First-principles data

Q: What does r2SCAN-D4//ωB97X-D3(BJ) give for gaseous Fe(CO)3 (name: tricarbonyliron) (remark: not checked against measurements; the double hybrid and the other functionals disagree)?
A: The vertical electron affinity (VEA) is 1.27 eV.

Q: What does CCSD(T)//ωB97X-D3(BJ) give for gaseous V(OMe)2 (name: dimethoxovanadium) (remark: not checked against measurements; spin-contaminated)?
A: The vertical electron affinity (VEA) is 0.25 eV, the adiabatic electron affinity (EA_a) is 0.28 eV and the vertical detachment energy of the anion is 0.30 eV.